Calculations on molybdenum tribromide (Pmmn) with BEEF-vdW yield a spin contribution to the Mo magnetic moment of 1.78 μB.

Calculations on molybdenum diiodide (Cmce) with revTPSS (remark: it relaxed far from the starting structure) yield a spin contribution to the Mo magnetic moment of 0.00 μB.

Calculations on MoF5 (C2/m) with vdW-DF2 yield a spin contribution to the Mo magnetic moment of 0.47 μB.

Calculations on Ir3Ge7-type molybdenum antimonide with rVV10 yield a spin contribution to the Mo magnetic moment of 0.00 μB.